Task: estimate the rMS-RPBEl result for the Ni1 Pt1 Ti1 Zn1(100) surface (I-4m2) (thickness t = 3.8 Å) (remark: doubtful).
Answer: average DOS within approximately ±0.2 eV of the Fermi level 0.418 states/eV per atom